First-principles data

With r²SCAN, we obtain for ScIn3Ga4O12 in C2/m an electron effective mass m* of 0.26 m0.